Computed values

Formula; System; Method; Remark; Result
bare, distorted (100) surface of cubic TaN; "C atom (bonded to 3 H and N; one of 10 alike) of intact adsorbed Ta(NMe2)5, coverage 0.65 per nm²"; RPBE ΔSCF on r2SCAN+rVV10 geometries; "its lab check passed, but had no case like this; the thin slab distorts; the surface is metastable, as it has a lower form; partly dissociated, with a bond stretched by over 18%; the slab is probably too thin, so it may be 0.4 eV off"; BE(C 1s) relative to the Fermi edge with single-line experimental calibration 286.00 eV
a-SiO2 terminated by OSi(CH3)3 (2.1 nm⁻²) and OH (2.1 nm⁻²); "C atom (in CO; bonded to O, and to C and Si of the surface) of reacted CO (turned into C2H3O (with CH3 from the slab, on Si)), coverage 0.69 per nm²"; HSE06 ΔSCF on r2SCAN+rVV10 geometries; "its lab check passed, but had no case like this; one small patch, and a learned potential made the glass; the surface is metastable, as it has a lower form; other products may be lower; less sure, as electrons probably drifted into a level that the hole pulls down"; binding energy Eb of the carbon 1s level with respect to the vacuum level of the surface without adsorbates (calibrated to one measured line) 291.76 eV
(001) facet of monoclinic-phase HfO2, fluorinated to 7.6 bridging F per nm²; "C atom (bonded to 3 H and Si; one of 3 alike) of intact adsorbed SiMe3Cl, coverage 0.95 per nm²"; PBEsol ΔSCF on r2SCAN+rVV10 geometries; "its lab check passed, but had no case like this; one of several forms of this termination; the surface is metastable, as it has a lower form; at best metastable, as a reacted form is lower"; binding energy Eb of the carbon 1s level with respect to the vacuum level of the surface without adsorbates (calibrated to one measured line) 289.94 eV
dimerized Si(100) (2×1) with a monolayer of F, one on each dimer atom; "C atom (in C2H4; bonded to 2 H and C, and to Si of the surface; one of 2 alike) of reacted C2H4 (inserted into a surface Si-Si bond), coverage 0.85 per nm²"; PBEsol ΔSCF on r2SCAN+rVV10 geometries; other products may be lower; binding energy Eb of the carbon 1s level with respect to the vacuum level of the surface without adsorbates (calibrated to one measured line) 290.44 eV
clean Cu(111); "C atom (in C6H18N3Sn; bonded to 3 H and N; one of 6 alike) of reacted Sn(NMe2)4 (split into C6H18N3Sn (on Cu) and C2H6N (on Cu)), coverage 0.67 per nm²"; PBEsol ΔSCF on r2SCAN+rVV10 geometries; "its lab check passed, but had no case like this; other products may be lower"; BE(C 1s) relative to the Fermi edge with single-line experimental calibration 284.90 eV
hydroxylated w-ZnO(10-10), 3.0 OH_t + 3.0 OH_b + 3.0 H2O per nm²; "C atom (in C5H7O2; bonded to H and 2 C) of reacted acetylacetone (enol) (split into C5H7O2 (on Zn) and H (on O)), coverage 0.75 per nm²"; HSE06 ΔSCF on r2SCAN+rVV10 geometries; other products may be lower; binding energy Eb of the carbon 1s level with respect to the vacuum level of the surface without adsorbates (calibrated to one measured line) 288.98 eV
clean (010) surface of β-Ga2O3; C atom (bonded to H and 2 C) of intact adsorbed hexafluoroacetylacetone (enol), coverage 0.73 per nm²; r2SCAN ΔSCF on r2SCAN+rVV10 geometries; "its lab check passed, but had no case like this; the surface is metastable, as it has a lower form; at best metastable, as a reacted form is lower; a bond of the surface opens"; binding energy Eb of the carbon 1s level with respect to the vacuum level of the surface without adsorbates (calibrated to one measured line) 290.79 eV
clean (110) surface of GaAs; "C atom (bonded to H and 2 C; C-C 1.38 to 1.41 Å) of intact adsorbed Pt(MeCp)Me3, coverage 0.74 per nm²"; r2SCAN ΔSCF on r2SCAN+rVV10 geometries; "its lab check passed, but had no case like this; partly dissociated, with a bond stretched by over 18%"; binding energy Eb of the carbon 1s level with respect to the vacuum level of the surface without adsorbates (calibrated to one measured line) 288.83 eV
bare Co(0001); "C atom (bonded to H and 2 C; one of 2 alike) of intact adsorbed CoCp2, coverage 1.19 per nm²"; RPBE ΔSCF on r2SCAN+rVV10 geometries; "its lab check passed, but had no case like this; partly dissociated, with a bond stretched by over 18%; at best metastable, as a reacted form is lower"; BE(C 1s) relative to the Fermi edge with single-line experimental calibration 284.02 eV
clean Ti(0001); "C atom (in C5H7O; bonded to H and 2 C, and to Ti of the surface) of reacted acetylacetone (enol) (split into C5H7O (on Ti), O (on Ti) and H (on Ti)), coverage 0.84 per nm²"; PBEsol ΔSCF on r2SCAN+rVV10 geometries; "its lab check passed, but had no case like this; other products may be lower"; BE(C 1s) relative to the Fermi edge with single-line experimental calibration 284.07 eV
clean Pt(111); "C atom (in C2H6In; bonded to 3 H and In; one of 2 alike) of the adsorbed product of the step InMe3 → InMe2* + Me*, coverage 0.94 per nm²"; RPBE ΔSCF on r2SCAN+rVV10 geometries; "its lab check passed, but had no case like this; the program warned about the relaxation's electronic state; the product may have lower forms"; BE(C 1s) relative to the Fermi edge with single-line experimental calibration 282.60 eV
clean (100) surface of TiN; "C atom (in CH3; bonded to 3 H, and to Ti of the surface) of the adsorbed product of the step GaMe3 → GaMe2* + Me*, coverage 0.86 per nm²"; r2SCAN ΔSCF on r2SCAN+rVV10 geometries; "its lab check passed, but had no case like this; the program warned about the relaxation's electronic state; the product may have lower forms"; BE(C 1s) relative to the Fermi edge with single-line experimental calibration 283.08 eV
(0001)-oriented β-Si3N4 with surface concentrations of 6.0 × 10¹⁴ OH/cm² and 6.0 × 10¹⁴ NH/cm²; "C atom (bonded to 3 H and C; C-C 1.54 Å) of intact adsorbed AlEt3, coverage 0.67 per nm²"; PBEsol ΔSCF on r2SCAN+rVV10 geometries; "its lab check passed, but had no case like this; the surface is metastable, as it has a lower form"; binding energy Eb of the carbon 1s level with respect to the vacuum level of the surface without adsorbates (calibrated to one measured line) 289.18 eV
clean Mo(110); "C atom (bonded to 3 H and C; C-C 1.51 Å; one of 3 alike) of intact adsorbed Hf(OEt)4, coverage 0.65 per nm²"; r2SCAN ΔSCF on r2SCAN+rVV10 geometries; "its lab check passed, but had no case like this; a charge-transfer final state, so the main line may lie higher"; BE(C 1s) relative to the Fermi edge with single-line experimental calibration 285.37 eV
bare anatase TiO2(101); "C atom (in C3H7O; bonded to 3 H and C; one of 2 alike) of the adsorbed product of the step Ti(OiPr)4 → Ti(OiPr)3* + OiPr*, coverage 0.86 per nm²"; PBEsol ΔSCF on r2SCAN+rVV10 geometries; "its lab check passed, but had no case like this; the product may have lower forms"; binding energy Eb of the carbon 1s level with respect to the vacuum level of the surface without adsorbates (calibrated to one measured line) 290.17 eV
adsorbate-free 4H-SiC(11-20) surface; "C atom (in C2H3O2; bonded to 3 H and C) of reacted acetic acid (split into C2H3O2 (on C and Si) and H (on C)), coverage 0.93 per nm²"; PBEsol ΔSCF on r2SCAN+rVV10 geometries; other products may be lower; "binding energy Eb of the carbon 1s level with respect to the vacuum level of the surface without adsorbates (calibrated to one measured line) 289.79 eV; C 1s BE shift from the substrate signal 1.68 eV"
OH-terminated amorphous Ta2O5 (4.7 OH nm⁻²); "C atom (in C8H19N2Ta; bonded to 2 H, N and C; C-N 1.46 Å, C-C 1.52 Å) of the adsorbed product of the step O-H* + O-Ta(NtBu)(NEt2)2* → (O)2Ta(NtBu)(NEt2)* + HNEt2 (earlier: Ta(NtBu)(NEt2)3 binds at O-H and loses NEt2 as HNEt2), coverage 0.79 per nm²"; r2SCAN ΔSCF on r2SCAN+rVV10 geometries; "its lab check passed, but had no case like this; one small patch, and a learned potential made the glass; the surface is metastable, as it has a lower form; the product may have lower forms"; binding energy Eb of the carbon 1s level with respect to the vacuum level of the surface without adsorbates (calibrated to one measured line) 290.01 eV
Ge(100)-p(2×2) (clean, buckled dimers); "C atom (bonded to 3 H and Al; one of 2 alike) of intact adsorbed AlMe3, coverage 0.78 per nm²"; r2SCAN ΔSCF on r2SCAN+rVV10 geometries; "its lab check passed, but had no case like this; at best metastable, as a reacted form is lower"; binding energy Eb of the carbon 1s level with respect to the vacuum level of the surface without adsorbates (calibrated to one measured line) 288.28 eV
clean Ru(0001); "C atom (bonded to 4 C; C-C 1.52 to 1.54 Å) of intact adsorbed 2,2,6,6-tetramethyl-3,5-heptanedione (enol), coverage 0.63 per nm²"; RPBE ΔSCF on r2SCAN+rVV10 geometries; its lab check passed, but had no case like this; BE(C 1s) relative to the Fermi edge with single-line experimental calibration 285.26 eV
pristine monoclinic ZrO2(-111); "C atom (bonded to 3 H and N; C-N 1.45 Å) of intact adsorbed Ti(NMe2)4, coverage 0.75 per nm²"; HSE06 ΔSCF on r2SCAN+rVV10 geometries; its lab check passed, but had no case like this; binding energy Eb of the carbon 1s level with respect to the vacuum level of the surface without adsorbates (calibrated to one measured line) 290.70 eV
clean (110) surface of InAs; "C atom (in C2H6Al; bonded to 3 H and Al; C-Al 1.98 Å) of the adsorbed product of the step AlMe3 → AlMe2* + Me*, coverage 0.64 per nm²"; PBEsol ΔSCF on r2SCAN+rVV10 geometries; "its lab check passed, but had no case like this; the product may have lower forms"; binding energy Eb of the carbon 1s level with respect to the vacuum level of the surface without adsorbates (calibrated to one measured line) 288.33 eV
clean Ir(111); "C atom (bonded to O and Co, and to Ir of the surface; one of 3 alike) of intact adsorbed Co(CO)3(NO), coverage 0.98 per nm²"; PBEsol ΔSCF on r2SCAN+rVV10 geometries; "its lab check passed, but had no case like this; at best metastable, as a reacted form is lower"; BE(C 1s) relative to the Fermi edge with single-line experimental calibration 286.02 eV
hydroxylated bixbyite In2O3(111), with 3.4 bridging OH per nm²; "C atom (in C12H33HfN4; bonded to 3 H and N; C-N 1.48 Å) of reacted Hf(NEtMe)4 (turned into C12H33HfN4 (with H from the slab, on O)), coverage 0.56 per nm²"; HSE06 ΔSCF on r2SCAN+rVV10 geometries; "its lab check passed, but had no case like this; other products may be lower"; binding energy Eb of the carbon 1s level with respect to the vacuum level of the surface without adsorbates (calibrated to one measured line) 290.65 eV
bare GaN(10-10); "C atom (bonded to 3 H and N; one of 8 alike) of intact adsorbed Sn(NMe2)4, coverage 1.01 per nm²"; r2SCAN ΔSCF on r2SCAN+rVV10 geometries; its lab check passed, but had no case like this; binding energy Eb of the carbon 1s level with respect to the vacuum level of the surface without adsorbates (calibrated to one measured line) 290.86 eV
OH-terminated amorphous Al2O3 (7.2 OH nm⁻²); "C atom (in a molecule with no bond to the surface; bonded to 2 F and C; one of 2 alike) of intact adsorbed hexafluorobutadiene, coverage 0.90 per nm²"; HSE06 ΔSCF on r2SCAN+rVV10 geometries; "its lab check passed, but had no case like this; one small patch, and a learned potential made the glass; the surface is metastable, as it has a lower form"; binding energy Eb of the carbon 1s level with respect to the vacuum level of the surface without adsorbates (calibrated to one measured line) 295.36 eV
clean Rh(111); "C atom (in CH3; bonded to 3 H, and to Rh of the surface) of the adsorbed product of the step SiMe3* → SiMe2* + Me* (earlier: SiMe3(NMe2) dissociates at its bond to NMe2), coverage 1.01 per nm²"; r2SCAN ΔSCF on r2SCAN+rVV10 geometries; "its lab check passed, but had no case like this; the product may have lower forms"; BE(C 1s) relative to the Fermi edge with single-line experimental calibration 282.84 eV
hydroxylated rutile-phase SnO2(110) with 4.7 on-top OH and 4.7 bridging OH per square nanometre; "C atom (in C2H5Zn; bonded to 2 H, C and Zn) of the adsorbed product of the step O-H* + ZnEt2 → O-ZnEt* + C2H6, coverage 0.78 per nm²"; HSE06 ΔSCF on r2SCAN+rVV10 geometries; "its lab check passed, but had no case like this; the product may have lower forms"; binding energy Eb of the carbon 1s level with respect to the vacuum level of the surface without adsorbates (calibrated to one measured line) 288.77 eV
a-Si2N2O with 1.7 NH2/nm², 3.4 OH/nm² and 3.4 NH/nm²; "C atom (bonded to 3 H and Al; one of 3 alike) of intact adsorbed AlMe3, coverage 0.85 per nm²"; r2SCAN ΔSCF on r2SCAN+rVV10 geometries; "its lab check passed, but had no case like this; one small patch, and a learned potential made the glass; the surface is metastable, as it has a lower form"; binding energy Eb of the carbon 1s level with respect to the vacuum level of the surface without adsorbates (calibrated to one measured line) 287.87 eV